formula & symmetry & method & ⟨ε_2^inter⟩ (800–2500 nm) \\
\hline
Sc₆Ru₅Cu & Immm & DFT (r2SCAN) & 26 \\
RhRuO₄ & Cmmm & DFT (r2SCAN) & 24 \\
RuPt & R-3m & DFT (r2SCAN) & 87 \\
Sc₃ZnC₄ & Immm & DFT (r2SCAN) & 24 \\
La₂Ni₃AgAs₄ & P-4m2 & DFT (r2SCAN) & 27 \\
La3Rh2Cu2Ge4 & Immm & DFT (r2SCAN) & 26 \\
ScPt₂Ga & P6₃/mmc & DFT (r2SCAN) & 33 \\
Sc3AsSe2 & Immm & DFT (r2SCAN) & 6.2 \\